Task: estimate the transition-state theory on RPBE result for an individual In atom on the (0001) surface of Co (remark: the same calculation in r2SCAN+rVV10 missed its lab check on barriers; only a scale, as the barrier is under 3 kT).
Answer: single-path hopping rate in the most favourable direction at 25 °C 2.4e+11 s⁻¹, single-path hopping rate in the most favourable direction at 100 °C 3e+11 s⁻¹, single-path hopping rate in the most favourable direction at 250 °C 3.7e+11 s⁻¹ and single-path hopping rate in the most favourable direction at 400 °C 4.2e+11 s⁻¹

Task: estimate the r²SCAN+rVV10 on rescaled rev-vdW-DF2 geometries result for Pt in place of one Si atom in the top plane of the Si-terminated C54-TiSi2(111) surface (axes a < b < c) (remark: the same calculation in rev-vdW-DF2 missed its lab check on pure metals; the clean surface is partly reconstructed; metastable, as the impurity lies lower away from the site).
Answer: formation energy of substitutional Pt on the Si site (referenced to the elemental solids) 0.22 eV and ΔE_seg (this site minus the equivalent site at 4.4 Å depth) -0.05 eV

Q: What does r²SCAN-D4/SMD//B3LYP-D4 with no outer waters give for the complexation reaction [ZrCl₄(H₂O)₂] + Cl⁻ ⇌ [ZrCl₅(H₂O)]⁻ + H₂O in aqueous solution (remark: the same calculation in ωB97M-V/SMD missed its lab check; the method's mean absolute error on like measurements is 8.8 log units)?
A: The log stability constant (log₁₀ K) at 25 °C is 8.3.

Task: estimate the RPBE//r²SCAN+rVV10 result for the reaction Si-H* + SiMe3(NHSiMe3) → Si-SiMe3* + SiMe3(NH2) (ligand exchange on a hydrogen-ended surface) on dimerized silicon (100)-(2×1) with one Si–H bond per dimer atom (1.18 nm² cell) (remark: not checked against measurements).
Answer: E_ads before reaction (negative = bound) 0.31 eV, energy of the separated products relative to the separated reactants 0.51 eV, pre-desorption reaction energy E_rxn (vs. separated reactants) 0.90 eV and desorption energy E_des of the gaseous product -0.39 eV

Task: estimate the LAK on r²SCAN geometries result for an In atom (bonded to 5 O; 3.23 Å from the defect) at interstitial H (charge -1; as H on metal; nearest metals Ga at 1.7 Å, In at 1.8 Å, Zn at 2.7 Å, In at 3.2 Å and In at 3.3 Å) in non-crystalline In–Ga–Zn oxide with [In]:[Ga]:[Zn] = 3:1:1 (remark: such values missed their lab check, which had only other elements; a learned potential made the glass; usually not the lowest form at this charge).
Answer: QCC C_Q for In-115 -266 MHz

Q: What does LAK + Boltzmann transport with a constant mean free path give for face-centered cubic Ir (r2SCAN structure) (remark: the same calculation in r2SCAN missed its lab check; the mean Hall coefficient's sign depends on the scattering that is assumed)?
A: The ordinary R_H (295 K, B → 0) is -0.123 ×10⁻¹⁰ m³/C.

Task: estimate the LAK on r²SCAN geometries result for an O atom (bonded to 2 In and 2 Zn; 3.48 Å from the defect) at an O vacancy holding one H (charge +1; as H on metal; the missing O was bonded to 3 In; nearest metals In at 2.0 Å, In at 2.5 Å, Zn at 2.8 Å, In at 2.9 Å and In at 3.3 Å) in amorphous In-Ga-Zn oxide (In:Ga:Zn = 4:2:3) (remark: such values missed their lab check; a learned potential made the glass).
Answer: ¹⁷O quadrupolar coupling constant C_Q 1.95 MHz

Task: estimate the PBEsol on HSE06 geometries result for an Al-on-N antisite (Al_N) in wurtzite AlN (P6₃mc, No. 186) (charge +1, spin 3/2, about C3v symmetry, nucleus: Al with 4 N at 1.87 to 1.90 Å, 4.91 Å from the atom with the most spin, mean of 6 alike) (remark: the sign means little, as η is near 1).
Answer: quadrupole coupling constant C_Q(²⁷Al) -2.55 MHz

Q: What does PBEsol + Landauer transport give for the Σ3 (22-1)/(001)[1-10] asymmetric tilt grain boundary in rock-salt TiN (remark: the same calculation in r2SCAN missed its lab check on pure metals' clean boundaries)?
A: The specific resistance is 1.58 fΩ m², the mean electron reflection probability for incidence from the (221̄) grain is 68.1 %, the mean electron reflection probability for incidence from the (001) grain is 62.9 % and the area-normalized Landauer conductance is 0.4156 ×10¹⁵ S/m².

Task: estimate the DFT-PBEsol result for the 180° domain wall on (010) in polar orthorhombic (Pca21) HfO₂ (with the tetragonal pattern reversed and the polar layers in register, which is locally Pbca) (remark: not checked against measurements).
Answer: difference in polarization between the two sides of the wall, O staying in its cation tetrahedron 108.7 μC cm⁻²

Task: estimate the DFT-r2SCAN result for a substitutional fluorine impurity (F_O) in low-density (5.53 g cm⁻³) amorphous InGaZnO₄ (at an O site originally bonded to Ga at 1.85 Å, Zn at 1.87 Å, Zn at 1.97 Å) (remark: a learned potential made the glass; not checked against measurements; one site in one model; in a larger cell the conduction band may take its electrons; includes a lasting rearrangement of the glass).
Answer: transition level (1-/1+) below E_c -1.03 eV

Q: What does rev-vdW-DF2//r²SCAN+rVV10 give for F₂/fluorinated m-ZrO₂(1̄11) (18.0 F nm⁻²) (coverage 0.75 per nm², reacted: split into 2 × F (on Zr), 1 F-F bond opened) (remark: not checked against measurements; the surface is metastable, as it has a lower form; other products may be lower)?
A: The reactive chemisorption energy, gas-phase reference (negative = exothermic) is -2.40 eV.

Q: What does DFT-HSE06 give for V_O + 2 H near the a-Al₂O₃/a-In₃GaZn₂O₈ interface (0.4 Å into the amorphous Al2O3 from interface 1) (remark: one site in one model; one charge is only metastable; the passivant doesn't stay bonded at the defect; this method missed its lab check)?
A: The +4/+3 trap level above the valence band edge of amorphous In₃GaZn₂O₈ is 4.91 eV and the +4/+2 trap level above the valence band edge of amorphous In₃GaZn₂O₈ is 2.76 eV.

Task: estimate the harmonic transition-state theory on RPBE//rev-vdW-DF2 result for the reaction SiCl2SiCl3* → SiCl3* + SiCl2* on Si-terminated NiSi2(111) (remark: further bonds break past the saddle).
Answer: lg(k_fwd/s⁻¹) at 200 °C 3.4, lg(k_fwd/s⁻¹) at 300 °C 5.0, lg(k_fwd/s⁻¹) at 400 °C 6.2 and log10 of the reverse rate coefficient in s⁻¹ per surface site at 300 °C, for unit coverages of the reacting species 3.4

Q: What does r²SCAN-D4//rev-vdW-DF2 give for solid In(iPr-guan)2(NMe2) (molecular crystal, space group P21/c, 4 formula units per primitive cell, hypothetical packing copied from the Ga analogue) (remark: the same calculation in rev-vdW-DF2 missed its lab check on differences between like compounds)?
A: The static energy of sublimation ΔE_sub, phonons and molecular vibrations excluded is 117.6 kJ mol⁻¹, the molar enthalpy of sublimation at T = 298 K, taken as the electronic sublimation energy minus 2RT is 112.7 kJ mol⁻¹ and the change in D4 dispersion energy on sublimation (static, gas minus crystal) is 84.8 kJ mol⁻¹.

Task: estimate the optB88-vdW//rev-vdW-DF2 result for the reaction Ru(C2H5)Cp(CO)2* + O* → Ru(CH3CH)Cp(CO)2* + OH* on Ru(0001) precovered with 5.0 O per nm² (1.59 nm² cell) (remark: the same calculation in rev-vdW-DF2 missed its lab check on clean surfaces' barriers).
Answer: barrier height from the separately adsorbed reactants 1.21 eV

Q: What does LAK on r²SCAN geometries give for an O atom (bonded to 3 In and 1 Zn at 2.07 to 2.24 Å) in amorphous ternary oxide containing indium and zinc in a mole ratio of 1 to 3 (defect-free, quenched sample 1) (remark: such values missed their lab check; a learned potential made the glass)?
A: The ¹⁷O quadrupolar coupling constant C_Q is 4.05 MHz.

Q: What does HISS give for (O₂)_i in a-InZnO (In:Zn = 2:1) (at a site beside a void where it rests at charge 0 as a triplet O2 molecule, with O bonded to Zn at 2.20 Å, and O bonded to Zn at 2.22 Å) (remark: a learned potential made the glass; not checked against measurements, and a related check on crystals missed; one site in one model; includes a lasting rearrangement of the glass)?
A: The acceptor level (1-/0) below E_c is 1.39 eV and the double acceptor level (2-/1-) below E_c is 1.24 eV.

Task: estimate the rev-vdW-DF2 on r²SCAN+rVV10 geometries result for single Mn atom on freestanding 1H-phase WSe₂ monolayer with both Se atoms removed from each of two neighbouring columns (remark: the same calculation in r2SCAN+rVV10 missed its lab check).
Answer: adsorption energy at the most stable site, relative to the isolated atom (positive = bound) 2.91 eV, E_TS (through-sheet penetration, free atom = 0) -2.16 eV, most favourable site energy, adatom on the perfect sheet taken as zero -2.55 eV and transition-state energy for passing through the sheet, relative to an adatom on the pristine sheet -1.80 eV

Q: What does r²SCAN+rVV10 give for one NH3 molecule in densified a-SiO₂ (at one cell's lowest site, centred 2.37 Å from the nearest atom of the undisturbed glass, closest contact N to Si 2.05 Å, at rest) (remark: the glass is a bond-switching model)?
A: The maximum guest harmonic frequency in the frozen-host approximation is 3540 cm-1, the rigid-host harmonic frequency ω of guest mode 2 (in descending order of frequency) is 3520 cm-1, the 3rd highest harmonic vibrational wavenumber of the guest in the rigid glass is 3420 cm-1, the guest harm. vib. freq. (4th highest, glass fixed) is 1620 cm-1, the guest harm. vib. freq. (5th highest, glass fixed) is 1600 cm-1 and the guest harm. vib. freq. (6th highest, glass fixed) is 1300 cm-1.

Q: What does HSE06 + Boltzmann transport with a constant relaxation time give for Au₂TiAl (Fm3̄m, No. 225) (r2SCAN structure) (remark: the same calculation in r2SCAN missed its lab check on Hall coefficients for a constant mean free path; the lattice has imaginary phonons at 295 K in one or more functionals)?
A: The ordinary R_H (295 K, B → 0) is -4.03 ×10⁻¹⁰ m³/C.

Q: What does harmonic transition-state theory on r²SCAN+rVV10//rev-vdW-DF2 give for CH₃NH(ads) → CH₃N(ads) + H(ads) on Al-terminated γ-TiAl(110) (remark: the same calculation in rev-vdW-DF2 missed its lab check on barriers; the slab's lower magnetic state isn't used)?
A: The lg(k_fwd/s⁻¹) at 200 °C is 5.5, the lg(k_fwd/s⁻¹) at 300 °C is 6.8, the lg(k_fwd/s⁻¹) at 400 °C is 7.8 and the log10 of the reverse rate coefficient in s⁻¹ per surface site at 300 °C, for unit coverages of the reacting species is -0.5.

Task: estimate the rev-vdW-DF2 result for WS₂ (3 layers, stacking AbA/CaC/AbA) (sites lettered from the bottom, anions in capitals, doped by two symmetric gates, carriers at 300 K, atoms held fixed) (remark: not checked against measurements).
Answer: carrier fraction in layer 1 (counted from the bottom) at 1×10¹³ cm⁻² electron doping 0.24, carrier fraction in layer 2 (counted from the bottom) at 1×10¹³ cm⁻² electron doping 0.52, carrier fraction in layer 3 (counted from the bottom) at 1×10¹³ cm⁻² electron doping 0.24, carrier fraction in layer 1 (counted from the bottom) at 3×10¹³ cm⁻² electron doping 0.27, carrier fraction in layer 2 (counted from the bottom) at 3×10¹³ cm⁻² electron doping 0.45 and carrier fraction in layer 3 (counted from the bottom) at 3×10¹³ cm⁻² electron doping 0.27

Q: What does CCSD(T)//ωB97X-D3(BJ) give for the gas-phase dissociative ionization e⁻ + TaCl → Ta⁺ + Cl + 2 e⁻ (remark: not checked against measurements; includes a large, rough spin-orbit shift; a ground state's spin is unsure; an atom's spin-orbit lowering may be too small)?
A: The 0 K thermochemical limit for the reaction is 11.92 eV.